First-principles data

RPBE gives diffusion of the pair of substitutional Si and a vacancy on Al sites along the Σ3 (112)[1-10] symmetric tilt grain boundary in L12 Al3Sc (remark: not checked against measurements) a segregation energy from the same defect in bulk Al3Sc (negative if bound) of -0.77 eV.